Computed values

DFT-r2SCAN run on NbGe5 [P4/mmm] finished: ρ = 6.66 g/cm³, E_compound − E_competing phases = 353 meV atom⁻¹, cohesive energy of the solid = 4.12 eV per atom, density of states at the Fermi energy = 0.42 per eV per atom
DFT-r2SCAN run on Sc4N [C2/m] finished: ρ = 3.33 g/cm³, E_compound − E_competing phases = 22 meV atom⁻¹, cohesive energy of the solid = 5.04 eV per atom, density of states at the Fermi energy = 0.57 per eV per atom